First-principles data

Within GGA-PBE, B1 Mg1 Ni3 (Pm-3m, No. 221) is found to have a volume per atom of 11.6 Å3/atom.
Within DFT-LDA, ordered HfS0.5Se1.5 (P3m1, No. 156) ((0001) biaxial strain, ε = -0.5%) is found to have a volume per atom of 22.4 Å3/atom.
Within GGA-PBEsol, Pb3Sn2S2Se3 (R3m) (-3% biaxial strain in the (001) plane) is found to have a volume per atom of 25.7 Å3/atom.
Within GGA-PBEsol, Be2 S4 Se1 Zn3 (R3m, No. 160) (+2.4% uniaxial deformation along [11-20]) is found to have a volume per atom of 18.0 Å3/atom.